{"compound": "UCoSi2", "space_group": "Cmcm, orthorhombic", "method": "r2SCAN", "formation energy [eV/atom]": -0.58}